{"formula": "SrSbSe2F", "sg": "P4/nmm", "xc": "optB86b-vdW", "volumetric mass density [g/cm3]": 5.32, "ΔE vs. competing phases [meV atom⁻¹]": 3, "N(E_F) [per eV per atom]": 0.01}
{"formula": "tetragonal Er2 O2 Te1", "sg": "I4/mmm, No. 139", "xc": "r2SCAN meta-GGA", "volumetric mass density [g/cm3]": 8.88, "ΔE vs. competing phases [meV atom⁻¹]": -103}
{"formula": "monoclinic K2 Mg3 S4", "sg": "P2/c, No. 13", "xc": "r2SCAN meta-GGA", "volumetric mass density [g/cm3]": 2.04, "ΔE vs. competing phases [meV atom⁻¹]": 9, "cohesive energy (E_coh) [eV atom⁻¹]": 3.65}
{"formula": "tetragonal Ba4 O6 Rh1", "sg": "I4/mmm, No. 139", "xc": "r2SCAN meta-GGA", "volumetric mass density [g/cm3]": 6.45, "ΔE vs. competing phases [meV atom⁻¹]": 15, "cohesive energy (E_coh) [eV atom⁻¹]": 5.16, "N(E_F) [per eV per atom]": 0.24}
{"formula": "monoclinic Ag1 In1 Se3 Zn1", "sg": "Cm, No. 8", "xc": "r²SCAN+rVV10", "volumetric mass density [g/cm3]": 5.63, "ΔE vs. competing phases [meV atom⁻¹]": 18, "cohesive energy (E_coh) [eV atom⁻¹]": 3.18}
{"formula": "rhombohedral Al10 O16 Zn1", "sg": "R3m, No. 160", "xc": "r2SCAN meta-GGA", "volumetric mass density [g/cm3]": 3.92, "ΔE vs. competing phases [meV atom⁻¹]": 29, "cohesive energy (E_coh) [eV atom⁻¹]": 6.24}
{"formula": "tetragonal C1 Fe8", "sg": "I4/mmm, No. 139", "xc": "r2SCAN meta-GGA", "volumetric mass density [g/cm3]": 7.60, "ΔE vs. competing phases [meV atom⁻¹]": 54, "cohesive energy (E_coh) [eV atom⁻¹]": 4.94, "N(E_F) [per eV per atom]": 0.46}
{"formula": "chalcopyrite CdSiAs2", "sg": "I-42d", "xc": "r²SCAN+rVV10", "volumetric mass density [g/cm3]": 5.10, "ΔE vs. competing phases [meV atom⁻¹]": -48, "cohesive energy (E_coh) [eV atom⁻¹]": 3.25, "experiment": "density = 5.12 g/cm³ (chalcopyrite, from lattice constants)"}